Simulation summary

isolated neutral Si–Br diatomic system, lowest electronic state found, relative to the separate atoms | scalar-relativistic ωB97M-V (remark: not checked against measurements) | pair interaction energy at an interatomic distance of 1.8 Å -1.481 eV | pair interaction energy at an interatomic distance of 2 Å -3.380 eV
isolated neutral Li–Br diatomic system, lowest electronic state found, relative to the separate atoms | scalar-relativistic ωB97M-V (remark: not checked against measurements) | pair interaction energy at an interatomic distance of 0.8 Å 58.55 eV | pair interaction energy at an interatomic distance of 0.9 Å 39.39 eV | pair interaction energy at an interatomic distance of 1 Å 26.86 eV | pair interaction energy at an interatomic distance of 1.1 Å 17.78 eV | pair interaction energy at an interatomic distance of 1.2 Å 11.02 eV | pair interaction energy at an interatomic distance of 1.3 Å 6.085 eV
isolated neutral Na–W diatomic system, lowest electronic state found, relative to the separate atoms | scalar-relativistic ωB97M-V (remark: not checked against measurements) | pair interaction energy at an interatomic distance of 0.25 Å 7763.5 eV | pair interaction energy at an interatomic distance of 0.3 Å 4952.8 eV | pair interaction energy at an interatomic distance of 0.35 Å 3290.7 eV | pair interaction energy at an interatomic distance of 0.4 Å 2279.6 eV | pair interaction energy at an interatomic distance of 0.45 Å 1628.5 eV | pair interaction energy at an interatomic distance of 0.5 Å 1184.0 eV
isolated neutral H–Rh diatomic system, lowest electronic state found, relative to the separate atoms | scalar-relativistic ωB97M-V (remark: not checked against measurements) | pair interaction energy at an interatomic distance of 0.6 Å 56.57 eV | pair interaction energy at an interatomic distance of 0.7 Å 30.67 eV | pair interaction energy at an interatomic distance of 0.8 Å 16.41 eV | pair interaction energy at an interatomic distance of 0.9 Å 8.193 eV | pair interaction energy at an interatomic distance of 1 Å 3.312 eV | pair interaction energy at an interatomic distance of 1.1 Å 0.381 eV
isolated neutral Sr–Bi diatomic system, lowest electronic state found, relative to the separate atoms | scalar-relativistic Hartree-Fock (remark: not checked against measurements; lacks spin-orbit coupling, which matters here) | pair interaction energy at an interatomic distance of 1.8 Å 18.20 eV | pair interaction energy at an interatomic distance of 2 Å 9.840 eV | pair interaction energy at an interatomic distance of 2.2 Å 5.503 eV | pair interaction energy at an interatomic distance of 2.4 Å 2.951 eV | pair interaction energy at an interatomic distance of 2.6 Å 1.339 eV | pair interaction energy at an interatomic distance of 2.8 Å 0.523 eV
isolated neutral Ne–Nb diatomic system, lowest electronic state found, relative to the separate atoms | scalar-relativistic Hartree-Fock (remark: not checked against measurements) | pair interaction energy at an interatomic distance of 1.8 Å 2.582 eV | pair interaction energy at an interatomic distance of 2 Å 1.132 eV | pair interaction energy at an interatomic distance of 2.2 Å 0.552 eV | pair interaction energy at an interatomic distance of 2.4 Å 0.312 eV | pair interaction energy at an interatomic distance of 2.6 Å 0.200 eV
an isolated pair of neutral Fe and Tl atoms, lowest electronic state found, relative to the separate atoms | scalar-relativistic PBE0 (remark: not checked against measurements) | pair interaction energy at an interatomic distance of 0.35 Å 7551.7 eV | pair interaction energy at an interatomic distance of 0.4 Å 5142.5 eV | pair interaction energy at an interatomic distance of 0.45 Å 3629.0 eV | pair interaction energy at an interatomic distance of 0.5 Å 2626.6 eV | pair interaction energy at an interatomic distance of 0.6 Å 1412.9 eV | pair interaction energy at an interatomic distance of 0.7 Å 784.9 eV
isolated neutral Ti–Ag diatomic system, lowest electronic state found, relative to the separate atoms | scalar-relativistic Hartree-Fock (remark: not checked against measurements) | pair interaction energy at an interatomic distance of 2 Å 2.835 eV | pair interaction energy at an interatomic distance of 2.2 Å 1.137 eV | pair interaction energy at an interatomic distance of 2.4 Å 0.248 eV
an isolated pair of neutral Be and Pd atoms, lowest electronic state found, relative to the separate atoms | scalar-relativistic Hartree-Fock (remark: not checked against measurements) | pair interaction energy at an interatomic distance of 0.125 Å 8473.1 eV | pair interaction energy at an interatomic distance of 0.15 Å 6140.0 eV | pair interaction energy at an interatomic distance of 0.2 Å 3624.4 eV | pair interaction energy at an interatomic distance of 0.25 Å 2341.5 eV | pair interaction energy at an interatomic distance of 0.3 Å 1557.3 eV | pair interaction energy at an interatomic distance of 0.35 Å 1060.8 eV
an isolated pair of neutral Cr and Zn atoms, lowest electronic state found, relative to the separate atoms | scalar-relativistic ωB97M-V (remark: not checked against measurements) | pair interaction energy at an interatomic distance of 2 Å 1.372 eV | pair interaction energy at an interatomic distance of 2.2 Å 0.390 eV | pair interaction energy at an interatomic distance of 2.4 Å -0.031 eV
an isolated pair of neutral In and Hf atoms, lowest electronic state found, relative to the separate atoms | scalar-relativistic PBE0 (remark: not checked against measurements) | pair interaction energy at an interatomic distance of 0.4 Å 7870.2 eV | pair interaction energy at an interatomic distance of 0.45 Å 5421.0 eV | pair interaction energy at an interatomic distance of 0.5 Å 3829.5 eV | pair interaction energy at an interatomic distance of 0.6 Å 2065.9 eV | pair interaction energy at an interatomic distance of 0.7 Å 1181.0 eV | pair interaction energy at an interatomic distance of 0.8 Å 692.0 eV
an isolated pair of neutral Rb and Sr atoms, lowest electronic state found, relative to the separate atoms | scalar-relativistic MP2 (remark: not checked against measurements) | pair interaction energy at an interatomic distance of 1.4 Å 52.09 eV | pair interaction energy at an interatomic distance of 1.5 Å 37.86 eV | pair interaction energy at an interatomic distance of 1.6 Å 27.83 eV | pair interaction energy at an interatomic distance of 1.8 Å 15.58 eV | pair interaction energy at an interatomic distance of 2 Å 8.964 eV | pair interaction energy at an interatomic distance of 2.2 Å 5.521 eV